Calculated properties

Y$_2$W$_3$O$_{12}$ (yttrium tungstate) (R$\bar{3}$c, rhombohedral) | DFT-r2SCAN | formation energy from the elements -2.85 eV per atom; vs experimental value: Y2W3O12 (Pbcn): formation enthalpy = -4740 kJ/mol
ordered Cd$_{0.5}$Zn$_{0.5}$S (P$\bar{4}$m2, tetragonal) | DFT-HSE06 | formation energy from the elements -0.86 eV per atom
spinel dimagnesium silicate | r2SCAN+rVV10 | formation energy from the elements -3.08 eV per atom; vs experimental value: formation enthalpy = -513.3 kcal/mol (spinel, 298 K)
Hf$_4$CaN$_6$ (C2, monoclinic) | DFT-r2SCAN | formation energy from the elements -1.78 eV per atom
Ga$_3$Zr$_8$C$_6$ (P2/m, monoclinic) | DFT-r2SCAN | formation energy from the elements -0.90 eV per atom
IrPS (Pca21) | r2SCAN+rVV10 | formation energy from the elements -0.90 eV per atom
Y4Pt9Al24 (P-1) | DFT-r2SCAN | formation energy from the elements -1.00 eV per atom
FeMnNb$_2$Si$_2$ (Pmc2$_1$, orthorhombic) | DFT-r2SCAN | formation energy from the elements -0.59 eV per atom
Sr2CaF6 (I4/mmm) | r2SCAN+rVV10 | formation energy from the elements -4.27 eV per atom
FeMn$_2$ (I4/mmm, tetragonal) | DFT-r2SCAN | formation energy from the elements 0.08 eV per atom
CdMn$_{12}$Al$_7$Si$_{11}$O$_{48}$As (P1, triclinic) | r2SCAN+U | formation energy from the elements -2.76 eV per atom
Bi$_{13}$O$_{20}$ (P23, cubic) | DFT-r2SCAN | formation energy from the elements -1.25 eV per atom